Ti$_{3}$WSi$_{8}$ [Amm2] was studied in GGA-PBE, where its formation enthalpy equals -0.40 eV/atom.

Within GGA-PBEsol, Li$_{2}$ScTaRh$_{4}$ [R$\bar{3}$m] is found to have an electronic density of states near the Fermi level (within about 0.2 eV) of 0.460 states/eV per atom.